Formula & Symmetry & Theory & Result \\
\hline
Ba1 In1 Li1 & I4/mmm, no. 139 & DFT-r2SCAN & mean net atomic charge of Li from Bader analysis 0.84 e; mean net atomic charge of Ba from Bader analysis 1.11 e; mean net atomic charge of In from Bader analysis -1.96 e \\
Ag1 Ba2 N1 Ru1 & P4/mmm, no. 123 & r²SCAN+rVV10 & mean net atomic charge of Ba from Bader analysis 1.21 e; mean net atomic charge of Ru from Bader analysis -0.22 e; mean net atomic charge of Ag from Bader analysis -0.85 e; mean net atomic charge of N from Bader analysis -1.36 e \\